Simulation summary

Calculations on Mo(CO)6 adsorbed on a full inhibitor layer of HCOOH (bound by HCOOH + OH* → CHO2* + H2O; 4.1 per nm²) on a-SiO2 (4.1 OH/nm²) (1.45 nm² of surface per supercell) with r2SCAN+rVV10 (remark: not checked against measurements; one patch of a glass that a learned potential made; the slab has a lower form) yield a molecular adsorption energy, E(surface + molecule) − E(surface) − E(molecule) of -0.55 eV.